First-principles data

According to SevenNet-l3i5+D3(BJ) (machine-learned potential), BiSbSeTe2 (space group R3m) has a bulk modulus of 35 GPa.
According to rigid-ion Morse (force field), orthorhombic MgGe2O5 (space group Cmcm) has a bulk modulus of 182 GPa.
According to PBE, Ag2ReTcO8 (space group I-4) has a bulk modulus of 29 GPa.
At the MACE-MPA-0 (machine-learned potential) level, orthorhombic Hf2NbTi2C5 (space group Imm2) shows a bulk modulus of 264 GPa.
According to PET-OMat-S (machine-learned potential), monoclinic Sc2Nb2AuAg (space group Cm) has a bulk modulus of 103 GPa.
According to PBEsol, monoclinic Sc2GaIn3N6 (space group C2/m) has a bulk modulus of 195 GPa.
According to MACE-MPA-0 (machine-learned potential), CsAg3Cl4 (space group Pm-3m) has a bulk modulus of 25 GPa.
According to MACE-MPA-0 (machine-learned potential), rhombohedral ordered SnSi1.5Ge0.5C2 (space group R3m) has a bulk modulus of 123 GPa.
At the PET-MAD-S 1.6+D3(BJ) (machine-learned potential) level, orthorhombic ordered Ta0.75Nb0.25N (space group Cmm2) shows a bulk modulus of 276 GPa.
At the MACE-MPA-0+D3(BJ) (machine-learned potential) level, HfZrTi2O8 (space group Pm) shows a bulk modulus of 46 GPa.
At the PBEsol level, trigonal Al2Ga3BN6 (space group P3m1) shows a bulk modulus of 213 GPa.
At the SevenNet-0 (machine-learned potential) level, monoclinic Sn6Ge8Si5C (space group Pm) shows a bulk modulus of 56 GPa.
According to EAM (force field), tetragonal Fe3PtPd2 (space group P4/mmm) has a bulk modulus of 184 GPa.
According to LDA, cubic RbAsO3 (space group Pm-3m) has a bulk modulus of 131 GPa.
At the MACE-MPA-0 (machine-learned potential) level, tetragonal ordered Hf0.2Zr0.8O2 (space group I4/m) shows a bulk modulus of 234 GPa.
According to PBE, tetragonal GdRuPdSi2 (space group I-4m2) has a bulk modulus of 143 GPa.
At the PET-OMAD-S (machine-learned potential) level, orthorhombic GeSc2SeS3 (space group Imm2) shows a bulk modulus of 64 GPa.
According to PET-OMat-S (machine-learned potential), In4SbAs3 (space group P-43m) has a bulk modulus of 45 GPa.
According to MACE-MPA-0 (machine-learned potential), orthorhombic Pd2Ni3 (space group Immm) has a bulk modulus of 180 GPa.
At the PBEsol level, hexagonal Ti4HgPbC2 (space group P-6m2) shows a bulk modulus of 140 GPa.
At the r2SCAN+D3(BJ) level, monoclinic Zr3SSe5 (space group Cm) shows a bulk modulus of 34 GPa.
At the PBE level, monoclinic HfVO4 (space group Pc) shows a bulk modulus of 197 GPa.
At the MACE-MPA-0 (machine-learned potential) level, Fe5PtNi4 (space group P2/m) shows a bulk modulus of 184 GPa.
According to PET-OMat-S (machine-learned potential), L10 PdAu has a bulk modulus of 149 GPa.
According to r2SCAN, L12 Pd3Au (space group Pm-3m) has a bulk modulus of 177 GPa.
At the PBEsol level, cubic ordered Fe3Al0.5In0.5C (space group Fm-3m) (remark: doubtful) shows a bulk modulus of 244 GPa.
According to EAM (force field), Ag3Al4 (space group R3m) (remark: doubtful: it relaxed to a cell whose proportions differ from the given one's by over 8%) has a bulk modulus of 97 GPa.
At the PBEsol level, monoclinic ZnCdV2O7 (space group C2) shows a bulk modulus of 102 GPa.
At the PBE level, orthorhombic MoRuAl4 (space group Cmmm) shows a bulk modulus of 149 GPa.
At the PET-OMat-S (machine-learned potential) level, orthorhombic VPtNi (space group Imm2) shows a bulk modulus of 222 GPa.
At the PET-OMat-S (machine-learned potential) level, tetragonal CoCu2 (space group I4/mmm) shows a bulk modulus of 160 GPa.
According to r2SCAN, orthorhombic ordered Sn0.5Si0.25Ge0.25O2 (space group Immm) has a bulk modulus of 243 GPa.